{"compound": "gaseous SnFBr3⁻", "system": "doublet, anion of: tribromofluorotin", "method": "ωB97X-D3(BJ)", "Sn Hirshfeld charge [e]": 0.34, "F Hirshfeld charge [e]": -0.34, "Hirshfeld charge on each Br atom [e]": -0.33, "Hirshfeld atomic spin population of tin": 0.35, "Hirshfeld atomic spin population of fluorine": 0.02, "unpaired spin population on each bromine from Hirshfeld analysis": 0.21}
{"compound": "gaseous SnCl(NH2)3⁺", "system": "doublet, cation of: triamidochlorotin", "method": "ωB97X-D3(BJ)", "Sn Hirshfeld charge [e]": 0.78, "Cl Hirshfeld charge [e]": -0.10, "lowest net charge (Hirshfeld) on an individual amido ligand [e]": -0.03, "maximum amido ligand charge (Hirshfeld) [e]": 0.38, "Hirshfeld atomic spin population of tin": 0.03, "Hirshfeld atomic spin population of chlorine": 0.02}